DFT results

compound, symmetry, system, theory, remark, principal ⁷³Ge hyperfine value (smallest in size) [MHz], principal ⁷³Ge hyperfine value (middle in size) [MHz], principal ⁷³Ge hyperfine value (largest in size) [MHz]
rutile germania, -, "point defect Mn_Ge, charge -1, spin 2, about D2h symmetry, nucleus: Ge with 6 O at 1.85 to 1.93 Å, 2.86 Å from the atom with the most spin, mean of 2 alike", HSE, the isotropic part lacks core polarization, -3.70, -3.74, -4.24
diamond-cubic germanium, Fd3̄m, "point defect Cu_Ge, at the measured lattice, charge -2, spin 1/2, about Cs symmetry, nucleus: Ge with 4 Ge at 2.45 Å, 4.09 Å from the atom with the most spin, mean of 3 alike", HSE, probably depends on the cell's size; sensitive to the k-mesh; the isotropic part lacks core polarization, -3.32, -3.45, -7.00
zinc-blende SiGe, F4̄3m, "point defect Ir_Si, an ordered alloy, charge 0, spin 1/2, about C3v symmetry, nucleus: Ge with 4 Si at 2.40 to 2.41 Å, 6.13 Å from the atom with the most spin, mean of 3 alike", HSE, the isotropic part lacks core polarization, -6.44, -6.57, -9.31
4H-silicon carbide, P6₃mc, "B_Si–Ge_Si complex, 4H polytype, charge 0, spin 1/2, on the hexagonal site of Si and the hexagonal site of Si, about C1 symmetry, nucleus: Ge with 4 C at 1.96 to 1.98 Å, part of the defect, 3.66 Å from the atom with the most spin", HSE, the isotropic part lacks core polarization, 0.69, 0.86, 0.94